HfZrSe4(010) slab [P2_1/m, monoclinic], 7.9 Å film by GGA-PBEsol → ionization potential (IP) 5.2 eV
beta-MgCl2 [P-3m1, trigonal], isolated sheet, 1 layer by r2SCAN+rVV10 → ionization potential (IP) 8.6 eV
Cr2I5Cl, isolated sheet by GGA-PBE (remark: doubtful) → ionization potential (IP) 5.9 eV
In5As3Sb2(100) slab [Imm2, orthorhombic], 4.5 Å film by GGA-PBE → ionization potential (IP) 5.0 eV
Na2S [Pnma], (001) surface, 16.6 Å film by PBE+D4 → ionization potential (IP) 3.9 eV
TlVO3(010) slab [Pbcm, orthorhombic], 16.4 Å film by GGA-PBEsol → ionization potential (IP) 6.9 eV
LiGaAsI(11-20) slab [R3m, rhombohedral], 12.4 Å film by PBE+D3 → ionization potential (IP) 5.0 eV
wurtzite ZnSe(10-10) slab, 10.5 Å film by HSE → ionization potential (IP) 6.3 eV; vs lab value: ZnSe (F-43m): ionisation energy 6.7 eV (sum of band gap and electron affinity)
YAgTe2(100) slab [P-42_1m, tetragonal], 13.8 Å film by r²SCAN → ionization potential (IP) 5.6 eV
w-BN [P63mc], (11-20) surface, 8.9 Å film by HSE06@PBE → ionization potential (IP) 7.5 eV
SnGeSe4, isolated sheet by GGA-PBEsol → ionization potential (IP) 5.7 eV
MgZnO2(11-20) slab [R-3m, rhombohedral], 6.1 Å film by GGA-PBE → ionization potential (IP) 4.9 eV